Computed values

## AgCl5K4 in R-3m, rhombohedral
r2SCAN+D3(BJ)-ATM results
calculated electronic band gap: 3.51 eV

## Pd4W in I4/mmm, tetragonal
PBEsol results
lowest zone-centre optic mode frequency (negative when imaginary): 81.43 cm-1

## BNbO4 in F-43m, cubic, (001) in-plane biaxial strain of -1%
r2SCAN+D3(BJ) results
remark: without LO-TO splitting
highest optical phonon frequency at Γ: 1149 cm-1

## AgCaLaTe3 in P21/m, monoclinic
TASK results
harmonic mean of the directional hole effective masses: 0.531 m0

## Hg3SeTe3Zn in R3m, rhombohedral
r2SCAN results
remark: without LO-TO splitting
highest optical phonon frequency at Γ: 180 cm-1

## Ga6O12Sr4Te in I-43m, cubic, with the lattice vectors of Sr4Al6O12Te
LC-ωPBE results
lowest zone-centre optic mode frequency (negative when imaginary): -59.91 cm-1

## C2Hf3N in I4/mmm, tetragonal
PBEsol results
remark: doubtful: two programs disagree under PBEsol
E_form: -1.35 eV/atom

## BaP2SrZn in Cmc21, orthorhombic
mBEEF results
remark: doubtful: it includes the strain energy of another functional's geometry
E_form: -1.06 eV/atom

## 1T-vanadium diselenide, under +4.5% shear between [1-100] and [11-20]
rVV10 results
lowest zone-centre optic mode frequency (negative when imaginary): 132.8 cm-1

## MoNbPdZr in F-43m, cubic
MACE-MPA-0 (machine-learned potential) results
bulk modulus K: 178 GPa

## Cu2LaO4Y in P-3m1, trigonal, superlattice period 1 + 1
PBEsol results
E_form: -2.34 eV/atom

## HfZrTi2S8 in P3m1, -1% uniaxial strain along [11-20]
rVV10 results
calculated electronic band gap: 0.22 eV